Simulation summary

LDA run on gallium arsenide, slab cut parallel to the (101̄0) plane, approximately 10 Å thick, with P on the outermost As sites finished: ionization energy = 5.37 eV
GGA-PBE run on Sr2ZnMoO6 (I4/m), V substituting for Mo, 1 in 4 (remark: doubtful) finished: total magnetization of the cell = 0.241 Bohr magnetons, highest spin magnetic moment among all atomic sites = 0.046 Bohr magnetons
r²SCAN run on IrCo₂NiAl₄ intermetallic (Pmm2), neutral cobalt-on-nickel antisite defect, vs. pure elements, 32 atoms/cell (remark: doubtful: it includes the strain energy of another functional's geometry) finished: formation energy = 0.36 eV
GGA-PBEsol run on NiAs-type SnCu finished: lattice parameter a = 4.123 Å, lattice parameter c = 4.967 Å [experiment: a = 4.198, c = 5.096 Å (NiAs type)]